Calculated properties

Formula, Symmetry, Case, Theory, Remark, Result
ScMo2Al4, I4/mmm, -, PET-OMAD-S (machine-learned potential), -, elastic constant C44 72.85 GPa; Poisson's ratio (Voigt–Reuss–Hill average) 0.237; aggregate compressional wave velocity VP 6.942 km/s; vt (polycrystal) 4.075 km/s; Debye characteristic temperature from elastic data 530.5 K
CaBi2O4(001), C2/m, 18.3 Å thick layer, vdW-DF3-opt2, -, electron affinity (EA) 3.93 eV
ordered Ga0.5Al0.5As0.5Sb0.5, P3m1, "neutral V_Al (next to 3 As and 1 Sb), 36-atom supercell, referenced to the pure elements", LDA, doubtful: it includes the strain energy of another functional's geometry, formation energy 3.46 eV
RbMnVCl6(11-20), P312, 12.6 Å thick layer, SevenNet-l3i5 (machine-learned potential), -, surface energy γ 0.13 J/m²
Zr6AuGa, Pm-3, "neutral Ga vacancy, 32-atom cell, from the pure elements", PBEsol, -, formation energy 4.23 eV
Pb3SnSSe3, P1, "neutral Se_Sn, 32-atom supercell, referenced to the pure elements", HSE06, -, formation energy 1.84 eV
InGa5P6, P2, "neutral In_Ga (site 2 of 3), 24-atom supercell, referenced to the pure elements", SevenNet-l3i5 (machine-learned potential), -, formation energy 0.46 eV
Ni3InSnS2, R-3m, "neutral Sn_In, 28-atom supercell, referenced to the pure elements", optB88-vdW, doubtful: it includes the strain energy of another functional's geometry, formation energy 0.21 eV
CaYZn4, Immm, -, PBEsol, -, lowest zone-center optical phonon frequency (negative if imaginary) -48.31 1/cm
BaYAu2, P4/mmm, "Ag_Au, substitution level 1/16", PBEsol, -, mean density of states in a window of roughly ±0.4 eV centred on EF 0.728 states/eV per atom
ZrAgAl(11-20), P-6m2, 9.0 Å thick layer, r2SCAN, -, work function Φ 4.34 eV
LaIn2BiSe4, P2/m, "neutral V_Se (next to 2 Bi, 3 In and 1 La), 32-atom supercell, referenced to the pure elements", PBEsol, -, formation energy 2.01 eV